When Ba3Pt [P-3m1] is calculated with r2SCAN+rVV10, the incompressibility is 14 GPa.
We ran r²SCAN on LaP3N6 [Pbca, No. 61] and found that its incompressibility is 116 GPa.